First-principles data

We ran r2SCAN on H in an interstitial position paired with Hf at the La position (Hᵢ–Hf_La) in hexagonal La₂O₃ (net charge 0, at the O lattice position having 4 La atoms 2.37 to 2.45 Å away) (remark: such values missed their lab check, which had only other elements) and found that its defect-induced change in the 3d binding energy of one lanthanum atom 1.9 Å from the center of the defect (initial-state model, relative to the perfect crystal) is 0.01 eV, its initial-state La 3d core-level binding-energy shift relative to the perfect crystal, averaged over 2 atoms 3.3 Å from the defect center is 0.01 eV, its initial-state La 3d core-level binding-energy shift relative to the perfect crystal, averaged over 2 atoms 3.4 Å from the defect center is 0.21 eV, its initial-state La 3d core-level binding-energy shift relative to the perfect crystal, averaged over 2 atoms 4.3 Å from the defect center is 0.23 eV and its initial-state La 3d core-level binding-energy shift relative to the perfect crystal, averaged over 2 atoms 4.4 Å from the defect center is -0.22 eV.

When Sb at the Al position (Sb_Al) in rhombohedral AlLaO₃ (#167) (charge state +2) is calculated with r2SCAN (remark: such values missed their lab check, which had only other elements), the initial-state La 3d core-level binding-energy shift relative to the perfect crystal, averaged over 8 atoms 3.4 Å from the defect center is 0.25 eV and the initial-state Al 2p core-level binding-energy shift relative to the perfect crystal, averaged over 3 atoms 3.8 Å from the defect center is 0.30 eV.